SiOCH, modeled as methylated amorphous SiO₂ with 2.8 Si-CH₃ and 1.4 OH per nm², reaction O-H* + AlH3(NMe3) → O-AlH2(NMe3)* + H2 (AlH3(NMe3) = trihydrido(trimethylamine)aluminium), 1.45 nm² cell by HSE06-D3(BJ)//r²SCAN+rVV10 (remark: r2SCAN+rVV10 missed its lab check on barriers; one patch of a glass that a learned potential made; the slab may have a lower form) → activation barrier from the adsorbed state 0.56 eV, apparent activation energy relative to the separated reactants -0.31 eV